{"compound": "CoIr2Pt", "space_group": "P4mm", "method": "PET-OMat-S (machine-learned potential)", "enthalpy of formation [eV per atom]": 0.01}
{"compound": "FeMg4Nb4Ni4Ru3", "space_group": "P-43m", "method": "PET-OMat-S (machine-learned potential)", "enthalpy of formation [eV per atom]": -0.12}
{"compound": "Ba2S4V", "space_group": "I4/mmm", "method": "HSE06 hybrid DFT", "remark": "doubtful: it includes the strain energy of another functional's geometry", "enthalpy of formation [eV per atom]": -1.73}
{"compound": "As4CaLi2Zr", "space_group": "P4mm", "method": "DFT (PBEsol)", "enthalpy of formation [eV per atom]": -0.83}
{"compound": "Ca4Cu", "space_group": "P-421c", "method": "optB86b-vdW", "remark": "doubtful: it includes the strain energy of another functional's geometry", "enthalpy of formation [eV per atom]": -0.01}
{"compound": "GeSc2Te", "space_group": "R3m", "method": "DFT (PBEsol)", "enthalpy of formation [eV per atom]": -1.01}
{"compound": "In8S3Se3Te2", "space_group": "Cm", "method": "DFT-LDA", "remark": "doubtful: it includes the strain energy of another functional's geometry", "enthalpy of formation [eV per atom]": -0.45}
{"compound": "GePt2", "space_group": "Pnma", "method": "PET-OMat-S (machine-learned potential)", "enthalpy of formation [eV per atom]": -0.35}
{"compound": "Ge2La3PdSn3", "space_group": "P-62m", "method": "BEEF-vdW", "remark": "doubtful: it includes the strain energy of another functional's geometry", "enthalpy of formation [eV per atom]": -0.74}
{"compound": "Ca2Pd3Sb2", "space_group": "C2/m", "method": "MS-PBEl", "remark": "doubtful: it includes the strain energy of another functional's geometry", "enthalpy of formation [eV per atom]": -0.79}
{"compound": "AgBaLaS3", "space_group": "P2_1/m", "method": "HSE06 hybrid DFT", "enthalpy of formation [eV per atom]": -1.85}
{"compound": "I4In2Sr", "space_group": "C2/m", "method": "HSE06 hybrid DFT", "enthalpy of formation [eV per atom]": -1.17}